First-principles data

Compound	System	Theory	Kinetic energy of the S along the normal (at 7.97 fs) [eV]	Kinetic energy of the S along the normal (at 16.72 fs) [eV]	Kinetic energy of the S along the normal (at 25.25 fs) [eV]	Kinetic energy of the S along the normal (at 38.03 fs) [eV]	Kinetic energy of the S along the normal (at 54.18 fs) [eV]	Kinetic energy of the S along the normal (at 77.17 fs) [eV]
bare zinc-blende ZnS(110)	recoil ejection of S from the surface, 7.819 eV primary knock-on atom S, 0.01 Å deeper than the outermost atom, 3 S–Zn bonds to the slab, directed along the normal toward vacuum, 1.22 nm² cell, 0 K, one simulation	r2SCAN molecular dynamics	7.03	5.28	3.64	2.07	1.27	0.68